Computed values

Formula, Symmetry, Case, Method, Remark, ΔE_sub [eV]
Mg2Au3Bi, "P4/mmm, No. 123", "germanium-for-bismuth substitution, 1 out of 4", MS1, doubtful: it includes the strain energy of another functional's geometry, 0.2
TiGe3O8, "Pmmm, No. 47", "aluminum-for-germanium substitution (site 2 of 3), 1 out of 9", r2SCAN+rVV10, -, -1.9
V2MoAu, "P4/mmm, No. 123", "zinc-for-gold substitution, 1 out of 8", vdW-DF3-opt2, doubtful: it includes the strain energy of another functional's geometry, 0.1
SrMgZn2F8, "Cmmm, No. 65", "gallium-for-zinc substitution, 1 out of 8", AM05, doubtful: it includes the strain energy of another functional's geometry, 1.3
Cd2HgZnTe4, "P-42m, No. 111", "indium-for-zinc substitution, 1 out of 4", r2SCAN+rVV10, -, 1.0
rutile VO2, "P42/mnm, No. 136", "tin-for-vanadium substitution, 1 out of 8", vdW-DF-cx, doubtful: it includes the strain energy of another functional's geometry, 3.5
Sc3NO3, "P21/m, No. 11", "hydrogen-for-oxygen substitution (site 3 of 3), 1 out of 12", LDA, doubtful: it includes the strain energy of another functional's geometry, 5.4
Ag2HgGeS2Se2, "Fmm2, No. 42", "chlorine-for-selenium substitution, 1 out of 8", HSE06, doubtful: it includes the strain energy of another functional's geometry, 0.3